Calculated properties

HSE06 hybrid DFT gives the point defect Ti(Al) in cubic AlGa3P4 (space group P-43m) (an ordered alloy) a Ti–P nearest-neighbour bond length for charge -1 of 2.45 angstrom and a distance of the Ti atom from the lattice site, charge -1 of 0.01 angstrom.